{"formula": "yttrium scandium nitride Y₃Sc₄N₇", "sg": "R3̄m, rhombohedral", "case": "R-3m order with 29% unlike pairs", "xc": "PET-MAD-S 1.6 (machine-learned potential)", "energy of formation [eV per atom]": -2.1}
{"formula": "ordered Sr₀.₂₅Ca₀.₇₅O", "sg": "R3̄m, rhombohedral", "xc": "SevenNet-l3i5+D3(BJ) (machine-learned potential)", "energy of formation [eV per atom]": -3.0}
{"formula": "cesium lead chloride (CsPbCl₃)", "sg": "Pnma, orthorhombic", "xc": "PW91", "energy of formation [eV per atom]": -1.8}
{"formula": "MoWS2Te2", "case": "sheet", "xc": "DFT (r2SCAN)", "energy of formation [eV per atom]": -0.5}
{"formula": "hafnium zirconium nitride Hf₄Zr₃N₇", "sg": "R3̄m, rhombohedral", "xc": "PET-OMAD-S (machine-learned potential)", "energy of formation [eV per atom]": -2.0}
{"formula": "hafnium molybdenum nitride HfMoN₂", "sg": "P6̄m2, hexagonal", "xc": "DFT (PBEsol)", "energy of formation [eV per atom]": -1.1}
{"formula": "scandium copper tin nitride Sc₂CuSnN₄", "sg": "P6̄m2, hexagonal", "xc": "DFT (PBEsol)", "energy of formation [eV per atom]": -0.6}
{"formula": "WTiS2Se2", "sg": "P3m1", "xc": "PW91", "remark": "doubtful: it includes the strain energy of another functional's geometry", "energy of formation [eV per atom]": -0.8}